Calculated properties

compound	symmetry	functional	result
BaSn3O4	R-3m	DFT (r2SCAN)	magnetization M 0.0 μB/atom
CoGeHf (210) surface	Pnma, no. 62	DFT (r2SCAN)	electron work function 4.4 eV
AcBrSe	P2_1/c, no. 14	r2SCAN+rVV10	mass density 6.00 g/cc; ΔE vs. competing phases 29 meV atom⁻¹; E_coh per atom 5.02 eV per atom
CuSbSe	C2/m, no. 12	r2SCAN+rVV10	B0 29 GPa
ZnMnF6	Fm-3m	hybrid DFT (HSE06)	mean atomic volume 14 Å3/atom
GaIn3Te4	I-42m, no. 121	DFT (r2SCAN)	enthalpy of formation -0.4 eV per atom
AgCd3Sc4	P4/mmm, no. 123	DFT (r2SCAN)	shear modulus G 35 GPa; Young's modulus 91 GPa
orthorhombic CaO3V (120) surface	-	r2SCAN+U	Ead of H2O on a metal(loid) cation -1.07 eV; Ead of CO on a metal(loid) cation -0.36 eV; adsorption energy difference (CO minus H2O) at a metal or metalloid cation site 0.72 eV
CdRu3Ta2	P4/mmm, no. 123	DFT (r2SCAN)	mean atomic volume 16 Å3/atom
OSiY	P4/nmm, no. 129	DFT-PBEsol	mass density 4.22 g/cc; ΔE vs. competing phases 128 meV atom⁻¹; DOS(EF) 0.21 per eV per atom
BiO48Sc11W12	P2/m, no. 10	r2SCAN+U	mass density 7.15 g/cc
Pt6Cu5As	C2/m	DFT (r2SCAN)	mass density 15.47 g/cc; ΔE vs. competing phases 93 meV atom⁻¹; E_coh per atom 4.84 eV per atom; DOS(EF) 0.51 per eV per atom